amorphous indium-zinc oxide (2:1 In:Zn), O atom (neighbours Zn at 1.90 Å (which has 4 O), In at 2.07 Å (4 O), In at 2.10 Å (6 O); 3.11 Å from the defect) at an O vacancy holding two H (charge 0; as two H on metals; the missing O was bonded to 3 In and 1 Zn; nearest metals In at 2.0 Å, In at 2.1 Å, In at 2.4 Å, Zn at 2.7 Å and In at 3.3 Å) | LAK ΔSCF on r2SCAN geometries (remark: not checked against measurements; a learned potential made the glass) | O 1s chemical shift in binding energy, referenced to the average of all O sites in the defect-free film -0.29 eV
a-HfO2-coated a-In3GaZn2O8, Hf atom (bonded to 6 O at 2.04 to 2.24 Å and 1 Hf at 3.73 Å; 2.1 Å from the defect's centre; 6.0 Å into the amorphous HfO2 from the other interface) at an O vacancy (charge 0; 4.4 Å into the amorphous HfO2 from the interface) in a stack | r2SCAN ΔSCF on HSE06 geometries (remark: atoms' shifts narrowly missed their lab check; one small model of the interface; the frozen core made Hf's shifts 21% too large in test molecules) | ΔBE(Hf 4f) vs. the interior mean of defect-free amorphous HfO2 -0.65 eV
HfZrO4 (Pc), La on Zr's site next to Ta on Hf's site, polar orthorhombic phase, Hf and Zr in alternate (001) planes, charge +1, spin 1/2, about C1 symmetry, nucleus: Ta with 7 O at 1.93 to 2.24 Å, part of the defect, 5.12 Å from the atom with the most spin | r2SCAN on HSE06 geometries (remark: transition-metal guests' couplings missed their lab check; a lower, rearranged state exists; the isotropic part lacks core polarization; in a test radical the isotropic part was over 25% off the all-electron value) | anisotropic hf constant b(¹⁸¹Ta) (defined by A∥ = a + 2b) 0.16 MHz
H-passivated InN(000-1), except at the reaction site, reaction C2H5* + H* → C2H6(g) (recombinative desorption) at two neighbouring top atoms (N-C2H5 and N-H), H on three top atoms in four, 1.30 nm² cell | HSE06-D3(BJ)//r2SCAN+rVV10 (remark: r2SCAN+rVV10 missed its lab check on barriers; a spin crossing wasn't calculated; its electronic state is in doubt) | barrier height 4.04 eV | backward barrier from the adsorbed products 0.27 eV
Mo3Si (Pm-3n), free-standing 1.16 nm thick (100) film, 9 atomic layers, both faces Mo/Si-terminated, 300 K, current along the more conductive in-plane <100> axis | PBEsol on rescaled r2SCAN geometries (remark: not checked against measurements) | ballistic Landauer conductance per width 12.3 G₀/nm | ballistic electrical conductance divided by cross-section area 0.823 ×10¹⁵ S/m² | bulk-normalized ballistic conductance per area 1.02 | conductivity ratio σ/σ_bulk assuming equal, constant relaxation times 0.838
VN (P-6m2), Fe migration by the vacancy mechanism, on N's site, paired with a vacancy of N | RPBE on r2SCAN geometries (remark: the same calculation in r2SCAN missed its lab check; an upper bound) | activation energy for diffusion with a frozen-in vacancy concentration 1.77 eV
polar o-HfO2 with 6.25% of the cations replaced by La and 1.56% of the O sites left vacant as compensation, (111) film at -1% biaxial strain, one quasi-random Hf30La2O63 cell, uniform polarization reversal through the tetragonal structure | HSE06 on r2SCAN+rVV10 geometries (remark: not checked against measurements; the tetragonal structure is distorted) | energy barrier for polarization reversal 68.1 meV per formula unit
bare molybdenum (110) substrate, band of the up-and-down vibration of H bonded to three Mo (mixed with the in-plane vibration of H bonded to three Mo; one mode per cell) at the reacting site after the step SiHMe3 → SiMe3* + H*, 1.1 nm² cell | r2SCAN+rVV10 (remark: not checked against measurements; the product may have lower forms) | integrated IR absorption intensity per cell, polarised along the surface normal 0.3 km/mol
monoclinic ZrO2 (P21/c), Cl–Al defect pair (Cl_O–Al_Zr), charge -1, spin 1/2, on the O site with 3 Zr at a mean 2.09 Å, about C1 symmetry, nucleus: Zr with 7 O at 2.05 to 2.31 Å, 5.65 Å from the atom with the most spin | DD-PBE0 on HSE06 geometries (remark: hardly checked against measurements for such a metal; the orbital term is left out, and may be large; the isotropic part lacks core polarization) | ⁹¹Zr anisotropic hyperfine coupling constant b (A∥ = a + 2b) 0.43 MHz
amorphous In-Ga-Zn-O (In:Ga:Zn = 2:1:3), In atom (bonded to 6 O at 2.10 to 2.30 Å), defect-free, quenched sample 6 | r2SCAN (remark: such values missed their lab check, which had only other elements; a learned potential made the glass) | ¹¹⁵In quadrupole coupling C_Q (eQV_zz/h) -102 MHz | electric-field-gradient (EFG) asymmetry η 0.45
tantalum-doped anatase TiO2 (I41/amd), 3.12% Ti-site substitution, 9.1×10²⁰ cm⁻³, periodic array of neutral dopants, at the undoped r2SCAN lattice | r2SCAN (remark: the same calculation in HSE06 missed its lab check) | relative SOC correction to m_opt for the undoped host with rigid bands at the same electron concentration n 0.0 %
N on O's site near the interface of amorphous Al2O3 on amorphous In3GaZn2O8, 6.9 Å into the amorphous In3GaZn2O8 from interface 1, at a site bonded to 1 Ga + 1 In + 2 Zn, Fermi level at the VBM of amorphous In3GaZn2O8, against N2 molecules and O2 molecules | HSE06 (remark: one site in one model; includes a wider rearrangement of the stack; not converged with the cell's size; its depth differs with its charge; not checked against measurements) | defect formation energy E_f for q = +4 -2.82 eV
amorphous gallium-zinc oxide (2:1 Ga:Zn), Ga atom (bonded to 4 O; to 5 O without the defect; 2.14 Å from the defect) at an O vacancy (charge +2; the missing O was bonded to 2 Ga and 2 Zn; nearest metals Ga at 2.1 Å, Ga at 2.3 Å, Zn at 2.4 Å, Zn at 2.7 Å and Ga at 3.6 Å) | r2SCAN (remark: such values missed their lab check; a learned potential made the glass) | ⁷¹Ga quadrupole coupling C_Q (eQV_zz/h) -13.8 MHz | electric-field-gradient (EFG) asymmetry η 0.58
Mg3CdTe4 (P-43m), Na on Cd's site, an ordered alloy | r2SCAN+rVV10 | sodium Bader net charge at a total defect charge of -1 0.82 e
amorphous indium-gallium oxide (2:1 In:Ga), In atom (bonded to 5 O and 1 H; to 7 O without the defect; 2.44 Å from the defect) at an O vacancy holding one H (charge +1; as H on metal; the missing O was bonded to 1 In and 2 Ga; nearest metals Ga at 1.9 Å, Ga at 2.5 Å, In at 2.6 Å, In at 2.9 Å and Ga at 3.6 Å) | r2SCAN (remark: not checked against measurements; a learned potential made the glass; without the cell's charged background, about 0.2 eV higher per unit of positive charge; with the core hole its sign may differ) | initial-state In 1s core-level binding energy shift relative to the In average in the defect-free film 0.08 eV | initial-state In 1s core-level binding energy shift relative to the same atom in the defect-free structure 0.04 eV
Al (Fm-3m), substitutional-interstitial Ta-O pair (Ta on the Al site), 108-site supercell, 3.49 Å apart, sharing 2 host neighbours, O beside 4 Al | PBEsol on rescaled r2SCAN geometries (remark: not checked against measurements; the interaction reaches far, so further shells and periodic images may matter; may not be converged with the k-mesh) | binding energy (positive for attraction) -0.031 eV
wurtzite AlN (P63mc), O on N's site, charge -1, Cs symmetry | r2SCAN | minimum O-Al bond distance at the defect site 1.747 angstrom | total magnetic moment (spin contribution) 0 μB
the reaction Rh(CH2CHCH2)3* + H* → Rh(CH2CHCH2)2* + CH3CHCH2* on Rh(100) | harmonic transition-state theory on rev-vdW-DF2 (remark: this method missed its lab check on barriers; a bond is so stretched that an adsorbate may be little more than its pieces; the saddle is only one stage's, and another may be higher; the barrier may be far too high, as the path may not begin at the reactant's lowest pose; the path may not begin at the reactant's pose; DFT didn't follow the whole path; the saddle is mainly another motion than the bond's breaking) | log10 of the forward rate coefficient in s⁻¹ per surface site at 200 °C, for unit coverages of the reactants 0.6 | log10 of the forward rate coefficient in s⁻¹ per surface site at 300 °C, for unit coverages of the reactants 2.7 | log10 of the forward rate coefficient in s⁻¹ per surface site at 400 °C, for unit coverages of the reactants 4.2
O vacancy near the interface of ZrO2 on SiO2 on Si(001), 2.7 Å into the amorphous SiO2 from interface 3, the second interface of SiO2 with ZrO2, at a site bonded to 1 Si + 1 Zr | TASK (remark: one site in one model; includes a wider rearrangement of the stack; the same calculation in HSE06 missed its lab check) | defect level (+2/+1) above EV of silicon 0.11 eV
amorphous indium-gallium oxide (1:5 In:Ga), Ga atom (bonded to 4 O; 3.62 Å from the defect) at an O vacancy holding two H (charge 0; as two H on metals; the missing O was bonded to 3 Ga; nearest metals Ga at 1.9 Å, Ga at 1.9 Å, Ga at 2.1 Å, Ga at 3.1 Å and Ga at 3.6 Å) | LAK on r2SCAN geometries (remark: such values missed their lab check; a learned potential made the glass) | ⁷¹Ga quadrupole coupling C_Q (eQV_zz/h) -19.0 MHz
elementary step cyclo[CH2CH2CH2CH2CH]* → cyclo[CH2CH2CH2CHCH]* + H* on the Ir(100) surface | rev-vdW-DF2 | C-H separation at the saddle point for the dissociating bond 1.47 angstrom | magnitude of the TS imaginary frequency with the slab atoms held fixed 770 cm⁻¹ | net QTAIM charge on the adsorbate in the transition state 0.02 e | ZPVE correction to the forward barrier height -0.08 eV
glassy ZrSiO4, one triplet O2 molecule, at one cell's bottleneck, in a ring of 1 Zr, 5 Si and 6 O atoms, centred 1.55 Å from the nearest atom of the undisturbed glass, closest contact O to Zr 2.33 Å | r2SCAN+rVV10 (remark: not checked against measurements; a learned potential made the glass; the search can miss sites where the gas takes an electron or reacts; a lower path may be missing) | energy barrier for permeation from the gas phase to the highest saddle point on the most favourable path through the glass 1.98 eV | diffusion energy barrier ΔE_diff (top of the easiest pathway through the glass, with the lowest-energy site as zero) 2.19 eV | change in the permeation barrier due to zero-point motion 0.07 eV
interstitial H in amorphous In-Hf-O with an In/Hf atomic ratio of 5/1, charge +1, as a hydroxyl whose O is bonded to In at 2.10 Å, In at 2.24 Å, In at 2.36 Å, with the next O 1.52 Å from H | r2SCAN (remark: a learned potential made the glass; this method's wavenumbers just missed their lab check) | O-H stretching mode frequency (harmonic) 2695 cm⁻¹ | O-H bond length 1.014 angstrom | Bader charge of H 0.60 e
amorphous In2O3 containing one interstitial O2 molecule | HSE06 (remark: a learned potential made the glass; not checked against measurements; it may sooner change its charge at most sites; a lower hop is often missed; one hop doesn't show how mobile it is; the sites that gave a value needn't be typical) | σ(min. single-hop Ea) over void-adjacent sites (O2 migration, q = 0) 1.14 eV
the aqueous cleavage of the Ge-Ge bond of Ge(GeH3)(OH)2-GeH3 (a cluster model of germanium) by HF, 1 further explicit water, etchant at 1 mol/L, an alternative to the lowest path found, direct path with no adduct | r2SCAN-D4/SMD//B3LYP-D4 (remark: this method missed its lab check; ωB97M-V's barriers for Ge and SiGe are far above those from measured etch rates) | activation free energy at 25 °C (largest rise from the reactants or any earlier minimum) 171.2 kJ/mol
bare W(110) slab, C atom (bonded to 2 H, C and Al, and to W of the surface; C-C 1.52 Å, C-Al 2.16 Å, C-surface W 2.44 Å) of intact adsorbed AlEt3, coverage 0.88 per nm² | PBEsol ΔSCF on r2SCAN+rVV10 geometries (remark: its lab check passed, but had no case like this; at best metastable, as a reacted form is lower) | C 1s binding energy (referenced to the Fermi level, calibrated to one measured line) 284.29 eV
α-quartz SiO2, vacancy–S defect pair (V_O–S_O), charge -1, spin 1/2, about C1 symmetry | DD-PBE0 on HSE06 geometries (remark: a lower, rearranged state exists) | total spin population on the O atoms 0.29 electrons | total spin population on the S atoms 0.03 electrons | total spin population on the Si atoms 0.68 electrons
Mo2C (Pbcn), Zr atom occupying a Mo lattice site | r2SCAN | Bader charge on Zr 1.61 e | Zr magnetic moment 0 μB | relaxation volume ΔV_rel 5.2 Å^3 | closest Zr-C contact 2.20 angstrom
SiO2 film on the Si(001) substrate, O atom (bonded to 1 C at 1.42 Å and 1 Si at 1.61 Å with an angle of 121°; bonded to the added C; 3.9 Å into the amorphous SiO2 from the interface) at an O dangling bond (backed by one Si) with added CH3 (charge 0; 4.8 Å into the amorphous SiO2 from the interface) in a stack | r2SCAN ΔSCF on HSE06 geometries (remark: atoms' shifts narrowly missed their lab check; one small model of the interface) | defect-induced shift in the O 1s binding energy of the same atom -0.17 eV
polar Pca2₁ phase of HfO2 with 6.25 cat.% Y and 3.12 cat.% W, stress-free, one quasi-random Hf29Y2WO64 cell | LDA (remark: not checked against measurements) | average ion-clamped dielectric constant ε∞ 5.21
ethanethiol adsorbed on clean InAs(110), coverage 0.64 per nm², intact | rev-vdW-DF2//r2SCAN+rVV10 (remark: the same calculation in r2SCAN+rVV10 missed its lab check) | energy of adsorption, negative when adsorption is favorable -0.83 eV
homogeneous gas reaction in which Ti(CH3)Cl3 and SiH(CH3)3 swap ligands to yield TiHCl3 and Si(CH3)4 | ωB97X-D3(BJ) | d(Ti–H) of the new bond in the first product 1.65 angstrom | Mayer bond order between the newly bonded Ti and H atoms in the first product 0.97 | charge on Ti in the first product from Hirshfeld population analysis 0.44 e | length of the new silicon–carbon bond in the second reaction product 1.88 angstrom | MBO(Si–C) for the new bond in the second product 1.12 | Hirshfeld (stockholder) charge on the second product's Si atom 0.39 e